Computed values

Hf–O bond cleavage in Hf(OH)F$_{2}$-OHf(OH)$_{3}$ (a cluster model of HfO$_{2}$) by H$_{3}$PO$_{4}$ in aqueous solution, 3 additional explicit waters, etchant concentration 1 mol/L, via initial coordination of the entering group to the metal by ωB97M-V/SMD//B3LYP-D4 (remark: this method missed its lab check; the metal has fewer neighbors than in many solids, so may react far more easily than its film; the metal may hold too few waters; ωB97M-V's barriers on metals are below measured ones; forms with a further bridge, which can be much lower, were left out) => free energy of activation ΔG$_{act}$ (25 °C, max. rise from reactants or any prior minimum, even off-path) 56.5 kJ/mol, log10 of the Eyring rate constant per bond (s⁻¹) at 25 °C and 1 M etchant 2.9
Hf-O bond-breaking reaction in wet etching of Hf silicate by aqueous H$_{3}$PO$_{4}$ (cluster model Hf(OSiH$_{3}$)$_{2}$(OH)-OSiH$_{3}$), 3 additional explicit waters, etchant concentration 1 mol/L, via initial coordination of the entering group to the metal by LC-ωPBE-D3(BJ)/SMD//B3LYP-D4 (remark: this method missed its lab check; the metal has fewer neighbors than in many solids, so may react far more easily than its film; the metal may hold too few waters; ωB97M-V's barriers on metals are below measured ones; forms with a further bridge, which can be much lower, were left out) => largest free energy barrier at 25 °C measured from the reactants or any preceding minimum 59.2 kJ/mol, log10 of the Eyring rate constant per bond (s⁻¹) at 25 °C and 1 M etchant 2.4
cleavage of the Si–N bond of the silicon nitride cluster model Si(OH)$_{3}$-NH$_{2}$ by HF in aqueous solution, 2 added explicit waters, c(etchant) = 1 mol/L, along the associative path by LC-ωPBE-D3(BJ)/SMD//B3LYP-D4 (remark: this method missed its lab check; ωB97M-V's Si-N barriers are far below those from measured etch rates) => largest free energy barrier at 25 °C measured from the reactants or any preceding minimum 26.7 kJ/mol, log10 of the Eyring rate constant per bond (s⁻¹) at 25 °C and 1 M etchant 8.1
Br$_{2}$-induced oxidation in water of the In–As linkage in an InCl$_{2}$(H$_{2}$O)–AsH$_{2}$ cluster representing InAs, with 3 more explicit water molecules and 1 mol dm⁻³ etchant, oxidation in more than one step, not the most favourable route found by ωB97M-V/C-PCM//B3LYP-D4 (remark: this method missed its lab check; rough, as a constrained structure stands in for a saddle; the metal has fewer neighbors than in many solids, so may react far more easily than its film; the metal may hold too few waters; ωB97M-V's barriers on metals are below measured ones) => largest free energy barrier at 25 °C measured from the reactants or any preceding minimum 17.4 kJ/mol
cleavage of Si-C in SiF$_{3}$-CH$_{2}$Cl(aq) under acid hydrolysis by H$_{3}$O⁺, cluster model of an as-deposited or plasma-exposed low-k dielectric film, 3 added explicit waters, c(etchant) = 1 mol/L, along the associative path by r2SCAN-D4/SMD//B3LYP-D4 (remark: this method missed its lab check; probably too high, as the hydronium must stay beside the bond) => largest free energy barrier at 25 °C measured from the reactants or any preceding minimum 159.1 kJ/mol, log10 of the Eyring rate constant per bond (s⁻¹) at 25 °C and 1 M etchant -15.1
the aqueous oxidation of the Si-Si bond of SiH(OH)2-SiH3 (a cluster model of silicon) by H2O2 with NH3, 3 further explicit waters, etchant at 1 mol/L, its parts already together, multistep oxidation by ωB97M-V/SMD//B3LYP-D4 (remark: this method missed its lab check) => largest free energy barrier at 25 °C measured from the reactants or any preceding minimum 46.1 kJ/mol, log10 of the Eyring rate constant per bond (s⁻¹) at 25 °C and 1 M preassociated etchant 4.7
the aqueous cleavage of the Si-O bond of Si(OH)2-O in the ring Si(OH)2O(SiH2O)2 (a cluster model of strained SiO2) by HF with HCl, 3 further explicit waters, etchant at 1 mol/L, its parts already together, an alternative to the lowest path found, associative path by ωB97M-V/C-PCM//B3LYP-D4 (remark: this method missed its lab check) => largest free energy barrier at 25 °C measured from the reactants or any preceding minimum 69.4 kJ/mol
reaction of the silicon oxynitride model cluster Si(OSiH$_{3}$)$_{2}$(NH$_{2}$)-OSiH$_{3}$ with H$_{3}$PO$_{4}$ in water to break the Si–O bond, 3 additional explicit water molecules, 1 M etchant, associative pathway, not the lowest path found by r2SCAN-D4/SMD//B3LYP-D4 (remark: this method missed its lab check; rough, as a constrained structure stands in for a saddle) => largest free energy barrier at 25 °C measured from the reactants or any preceding minimum 50.5 kJ/mol
the aqueous oxidation of the Si-P bond of Si(OH)3-PH2 (a cluster model of phosphorus-doped silicon) by H2O2, 3 further explicit waters, etchant at 1 mol/L, a second alternative to the lowest path found, multistep oxidation by r2SCAN-D4/SMD//B3LYP-D4 (remark: this method missed its lab check) => largest free energy barrier at 25 °C measured from the reactants or any preceding minimum 59.3 kJ/mol
Si-Si bond cleavage in SiF$_{3}$-SiH$_{2}$OH (a cluster model of silicon) by OH⁻ in aqueous solution, 3 added explicit waters, c(etchant) = 1 mol/L, along the associative path by LC-ωPBE-D3(BJ)/SMD//B3LYP-D4 (remark: this method missed its lab check) => largest free energy barrier at 25 °C measured from the reactants or any preceding minimum 112.6 kJ/mol, log10 of the Eyring rate constant per bond (s⁻¹) at 25 °C and 1 M etchant -6.9
wet-etch reaction in which liquid water breaks the Ge-Ge bond of germanium modeled as a Ge(OH)$_{2}$F-GeH$_{3}$ cluster, pure water, 3 explicit water molecules added, direct adduct-free alternative to the lowest pathway identified by PBE0-D3(BJ)/SMD//B3LYP-D4 (remark: this method missed its lab check; a structure keeps a stray imaginary mode; ωB97M-V's barriers for Ge and SiGe are far above those from measured etch rates) => largest free energy barrier at 25 °C measured from the reactants or any preceding minimum 159.5 kJ/mol
reaction in which water breaks the Si-F bond of aqueous Si(OH)$_{3}$-F, +6 explicit H2O, pure H2O, associative, not the lowest path found by ωB97M-V/C-PCM//B3LYP-D4 (remark: this method missed its lab check) => largest free energy barrier at 25 °C measured from the reactants or any preceding minimum 83.9 kJ/mol
Si-Br bond breaking on halogen-etched silicon with H2O as the attacking species (Si(SiH$_{3}$)$_{3}$-Br cluster, aq.), 6 additional explicit water molecules, pure water, associative mechanism by ωB97M-V/SMD//B3LYP-D4 (remark: this method missed its lab check; rough, as its top isn't a saddle) => largest free energy barrier at 25 °C measured from the reactants or any preceding minimum 25.6 kJ/mol, log10 of the Eyring rate constant per bond (s⁻¹) in pure water at 25 °C 8.3
the aqueous cleavage of the Si-O bond of Si(OH)2F-OSi(OH)3 (a cluster model of SiO2) by HF2⁻, 6 further explicit waters, etchant at 1 mol/L, associative path by r2SCAN-D4/SMD//B3LYP-D4 (remark: this method missed its lab check) => largest free energy barrier at 25 °C measured from the reactants or any preceding minimum 43.1 kJ/mol, log10 of the Eyring rate constant per bond (s⁻¹) at 25 °C and 1 M etchant 5.2
aqueous Si-O scission with the H$_{3}$PO$_{4}$/H$_{3}$O⁺ pair as the etchant (Si(OSiH$_{3}$)(OH)$_{2}$-OH cluster for SiO$_{2}$), 3 extra explicit water molecules, etchant 1 M with components pre-complexed, second non-lowest alternative, associative route by ωB97M-V/SMD//B3LYP-D4 (remark: this method missed its lab check) => largest free energy barrier at 25 °C measured from the reactants or any preceding minimum 68.7 kJ/mol
aqueous cleavage of the Si-P bond of Si(OH)3-PH2 (a cluster model of phosphorus-doped silicon) by HF, with 3 extra explicit water molecules and 1 M etchant, via a direct route with no adduct, other than the lowest route identified by ωB97M-V/SMD//B3LYP-D4 (remark: this method missed its lab check) => largest free energy barrier at 25 °C measured from the reactants or any preceding minimum 80.5 kJ/mol
the aqueous oxidation of the Si-Si bond of SiF3-Si(SiH3)(GeH3)2 (a cluster model of SiGe) by H2O2, 3 further explicit waters, etchant at 1 mol/L, multistep oxidation by LC-ωPBE-D3(BJ)/SMD//B3LYP-D4 (remark: this method missed its lab check) => largest free energy barrier at 25 °C measured from the reactants or any preceding minimum 85.3 kJ/mol, log10 of the Eyring rate constant per bond (s⁻¹) at 25 °C and 1 M etchant -2.2
the aqueous cleavage of the Si-C bond of SiH-CH2 at a corner of the cage Si4(CH2)6, whose other corners bear H (a cluster model of SiC) by water, 3 further explicit waters, in pure water, associative path by LC-ωPBE-D3(BJ)/SMD//B3LYP-D4 (remark: this method missed its lab check) => largest free energy barrier at 25 °C measured from the reactants or any preceding minimum 226.3 kJ/mol, log10 of the Eyring rate constant per bond (s⁻¹) in pure water at 25 °C -26.9
aqueous-phase H$_{2}$O$_{2}$ oxidation of the Ge-H bond in the Ge(GeH$_{3}$)(OH)$_{2}$-H cluster model of Ge, concerted oxidation pathway, an alternative to the lowest one located, 3 additional explicit waters, etchant concentration 1 mol/L by r2SCAN-D4/SMD//B3LYP-D4 (remark: this method missed its lab check; ωB97M-V's barriers for Ge and SiGe are far above those from measured etch rates) => largest free energy barrier at 25 °C measured from the reactants or any preceding minimum 82.2 kJ/mol
Si-O bond rupture in the Si(CF$_{3}$)(OH)$_{2}$-OSiH$_{3}$ model cluster by acid hydrolysis with H$_{3}$O⁺(aq), representing a low-k film or a silane monolayer, 3 added explicit waters, c(etchant) = 1 mol/L, along the associative path by LC-ωPBE-D3(BJ)/SMD//B3LYP-D4 (remark: this method missed its lab check; probably too high, as the hydronium must stay beside the bond) => largest free energy barrier at 25 °C measured from the reactants or any preceding minimum 87.1 kJ/mol, log10 of the Eyring rate constant per bond (s⁻¹) at 25 °C and 1 M etchant -2.5
aqueous cleavage of the Si-H bond of SiF3-H by F⁻ with NH4⁺, 3 extra explicit H2O, [preassociated etchant] = 1 M, associative mechanism by r2SCAN-D4/SMD//B3LYP-D4 (remark: this method missed its lab check) => largest free energy barrier at 25 °C measured from the reactants or any preceding minimum 44.7 kJ/mol, log10 of the Eyring rate constant per bond (s⁻¹) at 25 °C and 1 M preassociated etchant 5.0
aqueous oxidation of the Si-H bond of Si(OSiH3)(SiH3)2-H (a cluster model of silicon's native oxide) by peracetic acid with HF, 3 explicit H2O added, c(etchant) = 1 mol/L, etchant parts already associated, alternative path other than the lowest, one-step oxidation by ωB97M-V/SMD//B3LYP-D4 (remark: this method missed its lab check; probably too high, as this functional overestimates saddles with a long O-O bond) => largest free energy barrier at 25 °C measured from the reactants or any preceding minimum 151.7 kJ/mol
OH⁻-induced rupture of the Si–F bond of Si(OH)$_{3}$-F in aqueous media, 6 added explicit waters, c(etchant) = 1 mol/L, along the associative path by ωB97M-V/C-PCM//B3LYP-D4 (remark: this method missed its lab check) => largest free energy barrier at 25 °C measured from the reactants or any preceding minimum 53.6 kJ/mol, log10 of the Eyring rate constant per bond (s⁻¹) at 25 °C and 1 M etchant 3.4
aqueous oxidation of the Ge-Ge bond of Ge(OGeH3)(GeH3)2-GeH3 (a cluster model of germanium under its native oxide) by peracetic acid, microsolvated by 3 additional H2O, c(etchant) = 1 mol/L, oxidation in multiple steps by PBE0-D3(BJ)/SMD//B3LYP-D4 (remark: this method missed its lab check; ωB97M-V's barriers for Ge and SiGe are far above those from measured etch rates) => largest free energy barrier at 25 °C measured from the reactants or any preceding minimum 93.1 kJ/mol, log10 of the Eyring rate constant per bond (s⁻¹) at 25 °C and 1 M etchant -3.5